{"compound": "Au3 Pt1(110) surface", "space_group": "Pmmm", "system": "11.6 Å thick", "method": "DFT-HSE06", "remark": "doubtful: it includes the strain energy of another functional's geometry", "E_surf [J/m²]": 1.00}
{"compound": "In5Cl3I2", "space_group": "C2/m", "system": "(010) surface, 7.2 Å film", "method": "PET-OMat-S (machine-learned potential)", "remark": "doubtful: the cell's symmetry or starting geometry may have kept it from a lower structure", "E_surf [J/m²]": 0.12}
{"compound": "Br2 Cl4 Rb2 Ti1(100) surface", "space_group": "I4/mmm", "system": "7.1 Å thick", "method": "PET-OMat-S (machine-learned potential)", "E_surf [J/m²]": 0.05}
{"compound": "O4 Sr1 Te1(001) surface", "space_group": "C2/c", "system": "6.2 Å thick", "method": "DFT (LDA)", "remark": "doubtful: it includes the strain energy of another functional's geometry", "E_surf [J/m²]": 1.02}
{"compound": "Hg1 S3 Zn2(11-20) surface", "space_group": "P3m1", "system": "5.8 Å thick", "method": "DFT-HSE06", "E_surf [J/m²]": 0.36}
{"compound": "Cl3 I1 Pd1 Rb2(110) surface", "space_group": "Amm2", "system": "4.1 Å thick", "method": "DFT-r2SCAN", "E_surf [J/m²]": 0.15}
{"compound": "Al1 Cu3 Ni4(100) surface", "space_group": "I4/mmm", "system": "7.2 Å thick", "method": "EAM (force field)", "E_surf [J/m²]": 1.59}
{"compound": "Ca1 Sb1(10-10) surface", "space_group": "P6_3/mmc", "system": "4.1 Å thick", "method": "PET-MAD-S 1.6 (machine-learned potential)", "remark": "doubtful: the cells may differ in a second way, such as a distortion that only some of them made, so their differences needn't come from the stated change", "E_surf [J/m²]": 0.60}